Computed values

At the Boltzmann equation in r2SCAN level, lanthanum(III) tungstate in C2/c, #15 (temperature: 300) shows a lowest directional κ_L at 300 K (r2SCAN, phonon BTE) of 1.46 W m⁻¹ K⁻¹, a κ_ph anisotropy ratio (max/min, 300 K, r2SCAN-BTE) of 1.28, a mode-averaged phonon linewidth normalized by frequency at 300 K with the r2SCAN meta-GGA of 2.9 % and a r2SCAN BTE coherent share of κ_lat at 300 K of 21.52 %.
At the Boltzmann equation in r2SCAN+rVV10 level, MgSb2Te4 in R-3m, #166 (temperature: 300) shows a lowest directional κ_L at 300 K (r2SCAN, phonon BTE) of 0.69 W m⁻¹ K⁻¹, a κ_ph anisotropy ratio (max/min, 300 K, r2SCAN-BTE) of 2.94, an average phonon linewidth-to-frequency ratio at 300 K from the Boltzmann transport equation with r2SCAN of 3.77 % and a r2SCAN BTE coherent share of κ_lat at 300 K of 10.04 %.